Simulation summary

r²SCAN+rVV10 run on MnO(100) [Fm3̄m]/ZrSiO₄(110) [I4₁/amd] junction finished: work of separation = 0.950 J/m², shortest distance across = 2.07 Å, interface dipole = -0.830 eV
r²SCAN+rVV10 run on Pnnm PtGe2(110) on Pm-3n Nb3Sn(110) finished: work of separation = 4.38 J/m², shortest distance across = 2.54 Å, contact potential = 0.860 eV